- bare Nb(110), reaction NH3 → NH2* + H* (dissociative adsorption), 1.23 nm² cell: rev-vdW-DF2//r²SCAN+rVV10 (remark: not checked against measurements) adsorption energy before reaction, E(adsorbed) − E(separated) -0.98 eV, reaction energy ΔE, separated reactants → product -2.23 eV
- W diffusion along the Σ7 (21-30)[0001] symmetric tilt grain boundary in hcp Ru: PBEsol (remark: the same calculation in r2SCAN missed its lab check; may depend on the cell's width) activation energy difference relative to bulk diffusion, along the easiest direction -2.67 eV, minimum Qgb plus segregation energy, relative to lattice diffusion -3.06 eV